Calculated properties

At the HSE06 level, F-for-O substitution in the amorphous HfO2 layer of an Ru(0001)-electrode stack (distance to the outermost electrode plane 4.0 Å, interface 1, in am-HfO2, coordination 3 Hf, sheet density 10.5×10¹³ cm⁻²) (remark: one site in one model; the defect moves or rebonds away from this site; another charge is nearly as low; run without spin) shows a number of Bader electrons that the electrode gains from the defect of 0.48, a length of the F atom's shortest bond, to Hf of 2.050 Å and a Bader charge of the F atom of -0.80 e.

According to r2SCAN, Al_Ta in the TiN(001)/a-Ta2O5/TiN(001) stack with 5.2 excess O per nm² (d = 2.8 Å from the electrode's outermost plane, interface 1, 1 N + 6 O coordination, 8.6×10¹³ cm^-2) (remark: one site in one model) has a number of Bader electrons that the electrode gains from the defect of -0.68, a length of the Al atom's shortest bond, to O of 1.780 Å and a Bader charge of the Al atom of 2.59 e.

According to PBEsol, Mg substituting for Hf in a stack of a-HfO2 and a-SiO2 between TiN(001) electrodes, with 1.7 extra O per nm² (interface 1 (with the amorphous HfO2), 2.5 Å from the electrode's outermost plane, site with 1 N + 6 O neighbours, 8.6×10¹³ per cm²) (remark: one site in one model) has a number of Bader electrons that the electrode gains from the defect of -0.79 and a Bader charge of the Mg atom of 1.73 e.

According to PBEsol, Si_Zr in the TiN(001)/a-ZrO2/TiN(001) stack with 5.2 excess O per nm² (d = 2.5 Å from the electrode's outermost plane, interface 1, 1 N + 6 O coordination, 8.6×10¹³ cm^-2) (remark: one site in one model) has a number of Bader electrons that the electrode gains from the defect of -0.15 and a Bader charge of the Si atom of 3.21 e.

According to r2SCAN, interstitial N in a metal/insulator/metal stack of amorphous Al2O3 between Mo(110) electrodes, with 6.2 more O per nm² (6.8 Å from the outermost electrode plane at interface 1, in a-Al2O3, 8.9×10¹³ cm⁻²) (remark: one site in one model; a level is partly filled, so the charge isn't a whole one) has a number of Bader electrons that the electrode gains from the defect of -1.21 and a Bader charge of the N atom of -2.25 e.